- InAl2NAs2 (11-20) (space group No. 156), t_film = 5.8 Å: N12-SX ionisation energy 5.47 eV
- CsCrTe2 (11-20) (space group No. 166), t_film = 8.3 Å: MS0 ionisation energy 3.48 eV